According to PBE0-D3(BJ)//ωB97X-D3(BJ), the MnOF + F channel of gas-phase MnOF$_{2}$ dissociation (remark: not checked against measurements) has a bond dissociation energy at 0 K of 4.00 eV.

According to r2SCAN, an O atom (bonded to 1 Ga and 2 Zn; 3.69 Å from the defect) at interstitial H (charge -1; as a hydroxyl; nearest metals Zn at 2.4 Å, Zn at 2.4 Å, Zn at 2.6 Å, Zn at 2.7 Å and In at 2.7 Å) in amorphous In-Ga-Zn oxide (In:Ga:Zn = 1:3:6) (remark: not checked against measurements; a learned potential made the glass; it may ionize in a larger cell; metals trap two of the electrons, and in HSE06 such forms are almost never as stable as charge +1; without the cell's charged background, about 0.2 eV higher per unit of positive charge; with the core hole its sign may differ) has an initial-state O 1s binding-energy shift (relative to its element's mean in the defect-free film) of -0.42 eV and an initial-state O 1s binding-energy shift (relative to the same atom without the defect) of 0.00 eV.

At the RPBE on rescaled r2SCAN geometries level, B trapped at a vacancy in rhodium (Rh) in #225 (exposed to B$_{2}$H$_{6}$ and H$_{2}$ at 1 bar each, equilibrium vacancy population, compound formation suppressed) (remark: not checked against measurements; beyond the dilute limit, so only a formal value) shows a log10 of the solubility in B atoms per host atom (400 °C) of -0.5 and a log10 of the solubility in B atoms per host atom (800 °C) of 2.1.

At the PBE0-D3(BJ)/SMD//B3LYP-D4 level, the aqueous cleavage of the Si-N bond of Si(NH2)3-NHSiH3 (a cluster model of silicon nitride) by F⁻ with NH4⁺ (3 further explicit waters, etchant at 1 mol/L, its parts already together, associative path) (remark: this method missed its lab check; in ωB97M-V/SMD it lies below a neighboring minimum, so is no barrier from that side) shows a Gibbs energy of the third transition state relative to the separated reactants (Si-N breaks, 25 °C) of 24.4 kJ/mol.

At the optB88-vdW//rev-vdW-DF2 level, Al(C2H5)2 adsorbed on Al/Co-terminated CoAl(110) (remark: the same calculation in rev-vdW-DF2 missed its lab check) shows a formation energy (against Al(s), CH4(g) and H2(g)) of 1.09 eV.

At the LAK on r2SCAN geometries level, an H atom (of a hydroxyl; nearest O at 0.970 and 2.01 Å; its O has Zn at 1.93 Å (which has 4 O), Zn at 2.01 Å (4 O)) at interstitial H (charge +1; as a hydroxyl; nearest metals Zn at 2.5 Å, Zn at 2.7 Å, Zn at 2.8 Å, Ga at 2.8 Å and Ga at 3.1 Å) in amorphous Ga-Zn oxide (Ga:Zn = 1:2) (remark: such values missed their lab check, which had only other elements; a learned potential made the glass; includes a lasting rearrangement of the glass) shows a quadrupole coupling C_Q of ²H of 0.281 MHz and a field-gradient asymmetry η of 0.08.

According to PBEsol on r2SCAN+rVV10 geometries, a slab model of the orthorhombic Pca21 HfO$_{2}$ (111) surface (free-standing, 5 cation layers) (polar axis ∥ c, double-sided HF adsorption at 4 per 45 Å² per face) (remark: not checked against measurements; includes the effect of the field from its faces' net charge) has an excess energy per surface area (mean of both faces, relative to the crystal and free HF at 0 K) of -0.792 J/m², an energy relative to the bulk monoclinic (P21/c) phase and free HF at 0 K of -162.0 meV per cation and an energy change from the bare film (per HF taken up, negative if favorable) of -1.552 eV.

According to HSE06 on r2SCAN+rVV10 geometries, yttrium-doped GaN, hexagonal BN-like polymorph with planarity enforced, 8.33% cation-site doping (lattice-matched in plane to wurtzite (0001), biaxially strained by 0%, one SQS supercell (Ga$_{44}$Y$_{4}$N$_{48}$)) (remark: this method missed its lab check) has a theoretical band gap (counting any defect levels) of 3.08 eV.